Calculated properties

(010)-oriented Zn₂SnCs₂Te₄ surface [C2/m], 9.0 Å thick layer by HSE06 hybrid DFT => electron affinity (EA) 2.55 eV
(100)-oriented CdK₂SbH surface [P2₁/m], 14.1 Å thick layer by r2SCAN meta-GGA => electron affinity (EA) 0.93 eV
(112̄0)-oriented Cd₃STe₂ surface [P3m1], 8.9 Å thick layer by HSE06 hybrid DFT => electron affinity (EA) 3.78 eV
Pb3SnS3Se [R3m], (11-20) surface, 10.4 Å film by SG4 (remark: doubtful: the cell's symmetry or starting geometry may have kept it from a lower structure) => electron affinity (EA) 3.61 eV
(010)-oriented ordered InP₀.₄As₀.₄Sb₀.₂ surface [Cm], 8.6 Å thick layer by HISS => electron affinity (EA) 3.70 eV
(010)-oriented BaSI surface [C2/m], 9.5 Å thick layer by WC => electron affinity (EA) 2.69 eV
(010)-oriented Pb₃SSeTe surface [P2₁/m], 8.7 Å thick layer by WC => electron affinity (EA) 3.52 eV
TiZnBaSe₄, (100) thin film, thickness ≈ 12 Å, indices referred to the ordered cell, S substituted for the outermost Se by DFT (PBEsol) => electron affinity (EA) 4.03 eV
YAgSnTe3 [P21/m], (100) surface, 8.5 Å film by r2SCAN meta-GGA => electron affinity (EA) 3.66 eV
(100)-oriented MgCaSi₂P₄ surface [I4̄], 9.5 Å thick layer by HSE06 hybrid DFT => electron affinity (EA) 4.48 eV
CaPS3, sheet by PBEsol+D3(BJ) => electron affinity (EA) 4.24 eV
(010)-oriented ZrAg₂Sr₂S₅ surface [C2/m], 7.7 Å thick layer by optB88-vdW => electron affinity (EA) 3.88 eV